{"compound": "SiOCN (amorphous, 11 at% H, model formula Si₄₀O₄₀N₁₈C₁₀H₁₄)", "system": "reaction Si-C + HBr → Si-Br + H-C of one molecule with one Si-C bond, for one representative 1.84 Å Si–C bond, attacked Si coordinated by 1 O and 3 C, leaving C by 2 H and 2 Si, at 105°, 109° and 114° to the breaking bond", "method": "PBE0-D3(BJ) on r2SCAN+rVV10 geometries", "remark": "the glass is a bond-switching model", "calculated E_g (Γ point, unreacted cell without the molecule) [eV]": 6.46, "calculated band gap E_g of the simulation cell (Γ point, pre-reactive complex) [eV]": 6.47, "calculated Γ-point band gap of the product supercell [eV]": 6.33}